First-principles data

F₈MgSrZn₂ (No. 65), (010) surface plane, 10.6 Å slab; PET-MAD-S 1.6 (machine-learned potential); surface energy γ 0.48 J m-2
As₂HgK₂Na₂ (No. 166), (112̄0) surface plane, 10.6 Å slab; HSE03 (remark: doubtful: it includes the strain energy of another functional's geometry); surface energy γ 0.26 J m-2
Hf2MnRh (P4/mmm), (110) surface, 11.2 Å film; HSE (remark: doubtful: it includes the strain energy of another functional's geometry); surface energy γ 1.77 J m-2
O₂RbSb (No. 15), (001) surface plane, 4.7 Å slab; HSE; surface energy γ 0.23 J m-2